crystal  symmetry  functional  result  experiment
Sr2ScAsS2  I4/mmm  HSE06  enthalpy of formation -1.92 eV per atom  -
AlAgGe  #40  r2SCAN  solar absorption efficiency of a flat surface 19 %; plasmonic quality factor −ε_1/ε_2 at 633 nm 0.97; reflectivity R(λ = 633 nm) 81 %; daylight transmittance at a film thickness of 10 nm 10 %; ΔR between polarizations at 633 nm 6 points; mean interband contribution to Im ε between 800 and 2500 nm 90.8  -
CsAsS2O8  #1  derived from HSE06 and from the Bethe-Salpeter equation (on r2SCAN's bands)  lowest singlet exciton energy (minimum HSE06 direct gap minus exciton binding energy) 4.64 eV  -
Al5Sb3Te2  #156  r2SCAN+rVV10  density 4.18 g/cc; decomposition energy (negative if stable) 38 meV/atom; cohesive energy E_c 3.48 eV per atom  -
Ca3AsH3  #221  r2SCAN with independent particles and r2SCAN's gap, at long wavelengths  Δn(ω→0) in the IPA 0.000; index of refraction n(λ → ∞) at the independent-particle level 2.08  -
BiCsF4  #36  HSE06 with spin-orbit coupling  Rashba parameter at the valence band maximum (HSE06) 0.11 eV Å; overall single-axis fraction of the CBM spin texture (HSE06) 100 %; HSE06+SOC band gap indirectness (E_dir − E_g) 0.01 eV; HSE06-calculated overall uniaxial share of spin polarisation at the valence band edge 100 %; valley splitting energy at the top of the valence band with the HSE06 hybrid functional 0.000 meV  -
InMo3Te3  P63/m  r2SCAN  atomic volume 26.2 Å³ per atom  -
Ba3TcN3  P63/m  r2SCAN+rVV10  density 5.63 g/cc; decomposition energy (negative if stable) -12 meV/atom; cohesive energy E_c 4.80 eV per atom; DOS at the Fermi level 0.09 per eV per atom  -
Ba2LuBiO6  Fm-3m  r2SCAN  density 8.07 g/cc; decomposition energy (negative if stable) -95 meV/atom; cohesive energy E_c 5.45 eV per atom  -
K2ZnMo2O8·2H2O  #2  r2SCAN+rVV10  density 3.42 g/cc; decomposition energy (negative if stable) -8 meV/atom; cohesive energy E_c 4.65 eV per atom  -
Sn5Sr  #191  r2SCAN  magnetization M 0.00 Bohr magnetons per atom  -
IrTa  #51  r2SCAN  enthalpy of formation -0.64 eV per atom  -
Sc2ZrO5  Cmcm  r2SCAN  optical permittivity ε_opt 3.97; frequency of the lowest Γ-point optical mode 117 cm-1; highest zone-centre vibrational frequency including the LO shift 827 cm-1; mean wavenumber of the polar vibrational modes 344 cm-1  -
AgBi3O4I2  Amm2  HSE06  calculated band gap 2.35 eV  -
ZrBr4  #13  r2SCAN  r2SCAN-calculated ε_inf 3.93  -
K2TaNbO6  R3m  HSE06  calculated direct band gap 3.58 eV; calculated E_g (with SOC) 3.52 eV  KTa0.5Nb0.5O3 (alloy): band gap 3.6 eV